{"compound": "Hf3Ta2S5Se5", "space_group": "P3m1", "method": "r2SCAN", "mean density of states in a window of roughly ±0.4 eV centred on EF [states/eV per atom]": 0.308}
{"compound": "Mg2YCu9", "space_group": "R-3m", "system": "Au-for-Cu substitution (AuCu) (site 1 of 3), 3.7% Au", "method": "PBEsol", "mean density of states in a window of roughly ±0.4 eV centred on EF [states/eV per atom]": 0.428}
{"compound": "SnGe11Si4", "space_group": "P1", "system": "neutral Ge vacancy (site 11 of 11), 32-atom cell", "method": "PBEsol", "mean density of states in a window of roughly ±0.4 eV centred on EF [states/eV per atom]": 0.194}
{"compound": "La8Rh5Co", "space_group": "I-4", "system": "Ru-for-Rh substitution (RuRh) (site 1 of 2), 1 in 10", "method": "PBEsol", "mean density of states in a window of roughly ±0.4 eV centred on EF [states/eV per atom]": 0.600}
{"compound": "AgCuAu2Sn2", "space_group": "C2/m", "method": "PBEsol", "mean density of states in a window of roughly ±0.4 eV centred on EF [states/eV per atom]": 0.317}
{"compound": "TaIr3Si2", "space_group": "P4/mmm", "method": "r2SCAN", "mean density of states in a window of roughly ±0.4 eV centred on EF [states/eV per atom]": 0.439, "arithmetic mean of the Voigt and Reuss shear moduli [GPa]": 122.9, "aggregate Young's modulus Y (VRH) [GPa]": 323.3, "second-order elastic constant C11 [GPa]": 552.6, "second-order elastic constant C12 [GPa]": 106.9, "second-order elastic constant C13 [GPa]": 214.4}
{"compound": "ZrNbAlC", "space_group": "P-3m1", "system": "Sn-for-Al substitution (SnAl), 1 in 8", "method": "HSE06", "mean density of states in a window of roughly ±0.4 eV centred on EF [states/eV per atom]": 0.287}
{"compound": "SrCuP", "space_group": "P-6m2", "method": "r2SCAN", "mean density of states in a window of roughly ±0.4 eV centred on EF [states/eV per atom]": 0.207}
{"compound": "Au3In", "space_group": "Pm-3m", "system": "neutral Au vacancy, 32-atom cell", "method": "LDA", "mean density of states in a window of roughly ±0.4 eV centred on EF [states/eV per atom]": 0.347}
{"compound": "Sc5Si3", "space_group": "P6_3/mcm", "system": "Zr-for-Sc substitution (ZrSc) (15-fold site), 1 in 20", "method": "vdW-DF-C09", "mean density of states in a window of roughly ±0.4 eV centred on EF [states/eV per atom]": 0.681}
{"compound": "NbMo2CrN4", "space_group": "P3m1", "system": "B-for-N substitution (BN) (next to 6 Mo), 1 in 16", "method": "HSE06", "mean density of states in a window of roughly ±0.4 eV centred on EF [states/eV per atom]": 0.363}
{"compound": "Hf4CN3", "space_group": "C2/m", "system": "neutral vacant Hf site (VHf) (site 4 of 4), 48-atom cell", "method": "r²SCAN+SOC", "mean density of states in a window of roughly ±0.4 eV centred on EF [states/eV per atom]": 0.225}
{"compound": "TiMo6Al", "space_group": "Pm-3", "method": "BEEF-vdW", "mean density of states in a window of roughly ±0.4 eV centred on EF [states/eV per atom]": 0.692}
{"compound": "Ba2Ir2BSn2", "space_group": "C2/m", "system": "Pb-for-Sn substitution (PbSn), 1 in 8", "method": "PBEsol", "mean density of states in a window of roughly ±0.4 eV centred on EF [states/eV per atom]": 0.436}
{"compound": "Sr2Cu2Zn", "space_group": "C2/m", "system": "Li substituting for Cu, 1 in 14", "method": "SOGGA", "mean density of states in a window of roughly ±0.4 eV centred on EF [states/eV per atom]": 0.558}
{"compound": "CrMnAl", "space_group": "I4mm", "system": "Nb substituting for Cr, 1 in 9", "method": "optB88-vdW", "mean density of states in a window of roughly ±0.4 eV centred on EF [states/eV per atom]": 0.660}
{"compound": "TaNbW14", "space_group": "Cmmm", "system": "neutral Ta antisite on the W site (TaW) (site 4 of 6), 32-atom cell", "method": "optB88-vdW", "mean density of states in a window of roughly ±0.4 eV centred on EF [states/eV per atom]": 0.421}
{"compound": "Y4Pd3Ge", "space_group": "Pmm2", "system": "neutral H at an interstitial site (H_i), 32-atom cell", "method": "r2SCAN", "mean density of states in a window of roughly ±0.4 eV centred on EF [states/eV per atom]": 0.605}
{"compound": "Pd2CuSn", "space_group": "P4/mmm", "system": "As-for-Sn substitution (AsSn), 1 in 8", "method": "r²SCAN+SOC", "mean density of states in a window of roughly ±0.4 eV centred on EF [states/eV per atom]": 0.478}
{"compound": "Ru5Pt3", "space_group": "Cmm2", "system": "neutral vacant Pt site (VPt) (site 2 of 2), 32-atom cell", "method": "r²SCAN+SOC", "mean density of states in a window of roughly ±0.4 eV centred on EF [states/eV per atom]": 1.120}
{"compound": "HfZrAs2S2", "space_group": "C2", "system": "neutral H at an interstitial site (H_i), 30-atom cell", "method": "r2SCAN", "mean density of states in a window of roughly ±0.4 eV centred on EF [states/eV per atom]": 0.126}
{"compound": "MgHfPtPd", "space_group": "F-43m", "method": "AM05", "mean density of states in a window of roughly ±0.4 eV centred on EF [states/eV per atom]": 0.543}
{"compound": "honeycomb Li2IrO3", "system": "Rh-for-Ir substitution (RhIr), 1 in 6", "method": "PBEsol", "mean density of states in a window of roughly ±0.4 eV centred on EF [states/eV per atom]": 0.309}
{"compound": "WMo2Ru3", "space_group": "P-6m2", "system": "neutral Mo-on-W antisite, 54-atom cell", "method": "r²SCAN+SOC", "mean density of states in a window of roughly ±0.4 eV centred on EF [states/eV per atom]": 0.864}
{"compound": "Hf3Mn2Ir", "space_group": "P4/mmm", "system": "Co-for-Mn substitution (CoMn), 1 in 8", "method": "PBEsol", "mean density of states in a window of roughly ±0.4 eV centred on EF [states/eV per atom]": 0.756, "net μ_spin per cell [μB]": 0.000, "largest single-site spin moment (m_max) [μB]": 0.000}
{"compound": "Sr5InAl8", "space_group": "R-3m", "method": "optB88-vdW", "mean density of states in a window of roughly ±0.4 eV centred on EF [states/eV per atom]": 0.457}
{"compound": "Zr3Pt2PdZn3", "space_group": "P31m", "system": "Al-for-Zn substitution (AlZn), 1 in 9", "method": "HSE03", "mean density of states in a window of roughly ±0.4 eV centred on EF [states/eV per atom]": 0.527}
{"compound": "In3Se", "space_group": "R-3m", "system": "P-for-Se substitution (PSe), 1 in 7", "method": "HSE06", "mean density of states in a window of roughly ±0.4 eV centred on EF [states/eV per atom]": 0.337}
{"compound": "Hf3Ge2", "space_group": "P4/mbm", "method": "SCAN+rVV10", "mean density of states in a window of roughly ±0.4 eV centred on EF [states/eV per atom]": 0.638}
{"compound": "MgSc3In2", "space_group": "P-3m1", "method": "HSE06", "mean density of states in a window of roughly ±0.4 eV centred on EF [states/eV per atom]": 0.526}
{"compound": "W4PtCuAl10", "space_group": "Fmmm", "system": "Ge-for-Al substitution (GeAl) (next to 6 Al, 1 Cu, 1 Pt and 4 W), 1 in 20", "method": "HSE06", "mean density of states in a window of roughly ±0.4 eV centred on EF [states/eV per atom]": 0.153}
{"compound": "Ag5CuSn2", "space_group": "Fmm2", "system": "neutral Ag vacancy (site 2 of 5), 32-atom cell", "method": "HISS", "mean density of states in a window of roughly ±0.4 eV centred on EF [states/eV per atom]": 0.241}